First-principles data

L12 CrPd3 in Pm-3m | HSE (remark: not the ground state) | volume 15.0 Å³ per atom
Ba2Ni3 in P-3m1 | GGA-PBEsol (remark: doubtful) | density of states within about 0.2 eV of the Fermi level 1.014 states/eV per atom